Simulation summary

Within Stillinger-Weber (force field), CdZn3Se3Te (#8) (+1.5% uniaxial deformation along [001]) (remark: without LO-TO splitting) is found to have a maximum zone-center phonon frequency (no LO-TO splitting) of 318 cm⁻¹.
Within PET-OMat-S (machine-learned potential), Ga4P2AsSb (P3m1) (-1% uniaxial strain along [1-100]) (remark: without LO-TO splitting) is found to have a maximum zone-center phonon frequency (no LO-TO splitting) of 343 cm⁻¹.
Ti2CuAl9 (#164) was studied in hybrid DFT (HSE06) (remark: without LO-TO splitting), where its maximum zone-center phonon frequency (no LO-TO splitting) equals 381 cm⁻¹.
Within hybrid DFT (HSE06), vanadium(III) sulfide (#167) (4 GPa) (remark: without LO-TO splitting) is found to have a maximum zone-center phonon frequency (no LO-TO splitting) of 472 cm⁻¹.
Within MACE-MPA-0 (machine-learned potential), InGa5NPBi4 (#25) (remark: without LO-TO splitting) is found to have a maximum zone-center phonon frequency (no LO-TO splitting) of 440 cm⁻¹.
Within DFT-PBEsol, SrPt2Cd3 (#191) (remark: without LO-TO splitting) is found to have a maximum zone-center phonon frequency (no LO-TO splitting) of 207 cm⁻¹.
V4Mo (#166) (4 GPa) was studied in hybrid DFT (HSE06) (remark: doubtful: the k-mesh, or the interpolation on it, may be too coarse; without LO-TO splitting), where its maximum zone-center phonon frequency (no LO-TO splitting) equals 275 cm⁻¹.
CuAgIn4 (#123) was studied in hybrid DFT (HSE06) (remark: without LO-TO splitting), where its maximum zone-center phonon frequency (no LO-TO splitting) equals 160 cm⁻¹.
Within PET-OMat-S (machine-learned potential), InSeS (P21/c) (remark: without LO-TO splitting) is found to have a maximum zone-center phonon frequency (no LO-TO splitting) of 317 cm⁻¹.
Hf2CrMn3 (#166) (+1.5% uniaxial deformation along [1-100]) was studied in DFT (r2SCAN) (remark: doubtful; without LO-TO splitting), where its maximum zone-center phonon frequency (no LO-TO splitting) equals 337 cm⁻¹.
Within hybrid DFT (HSE06), InCrO2 (#166) ((11-20) in-plane biaxial strain of +1%) (remark: without LO-TO splitting) is found to have a maximum zone-center phonon frequency (no LO-TO splitting) of 617 cm⁻¹.
Within HSE06+D3, YFCl2 (P63/mmc) (remark: without LO-TO splitting) is found to have a maximum zone-center phonon frequency (no LO-TO splitting) of 390 cm⁻¹.
Within hybrid DFT (HSE06), Zr6RhNi (#200) (remark: without LO-TO splitting) is found to have a maximum zone-center phonon frequency (no LO-TO splitting) of 235 cm⁻¹.
Within PET-OMat-S (machine-learned potential), Hg2Mg4SeTe5 (#156) (-0.8% uniaxial deformation along [11-20]) (remark: without LO-TO splitting) is found to have a maximum zone-center phonon frequency (no LO-TO splitting) of 285 cm⁻¹.
Within HSE06+D3, CdI2-type nickel dioxide (strained +3% in shear between [11-20] and [0001]) (remark: without LO-TO splitting) is found to have a maximum zone-center phonon frequency (no LO-TO splitting) of 710 cm⁻¹.
Nb2Pt3 (#139) (in the Hf2Pt3 lattice) was studied in DFT (r2SCAN) (remark: without LO-TO splitting), where its maximum zone-center phonon frequency (no LO-TO splitting) equals 195 cm⁻¹.
Within DFT-PBEsol, NbTa2C2 (#166) (remark: without LO-TO splitting) is found to have a maximum zone-center phonon frequency (no LO-TO splitting) of 641 cm⁻¹.
ZrMoN (P4/nmm) (at 12 GPa) was studied in MACE-MPA-0 (machine-learned potential) (remark: without LO-TO splitting), where its maximum zone-center phonon frequency (no LO-TO splitting) equals 595 cm⁻¹.
Within rVV10, Ti4S5Te3 (P3m1) (-1.2% uniaxial strain along [11-20]) (remark: without LO-TO splitting) is found to have a maximum zone-center phonon frequency (no LO-TO splitting) of 348 cm⁻¹.
BaPt3 (#166) was studied in HSE12 (remark: without LO-TO splitting), where its maximum zone-center phonon frequency (no LO-TO splitting) equals 157 cm⁻¹.
Within DFT-PBEsol, cubic sodium antimonide (-0.5% uniaxial deformation along [001]) (remark: without LO-TO splitting) is found to have a maximum zone-center phonon frequency (no LO-TO splitting) of 169 cm⁻¹.
HgHf2Ti (#123) (in the MgHf2Ti lattice) was studied in hybrid DFT (HSE06) (remark: without LO-TO splitting), where its maximum zone-center phonon frequency (no LO-TO splitting) equals 220 cm⁻¹.
Within HSE03, ZrGa2-type TiAl2 ((100) in-plane biaxial strain of -1%) (remark: without LO-TO splitting) is found to have a maximum zone-center phonon frequency (no LO-TO splitting) of 366 cm⁻¹.
Cd3Zn3S2Se4 (#156) (+0.8% uniaxial deformation along [1-100]) was studied in DFT-PBEsol (remark: without LO-TO splitting), where its maximum zone-center phonon frequency (no LO-TO splitting) equals 315 cm⁻¹.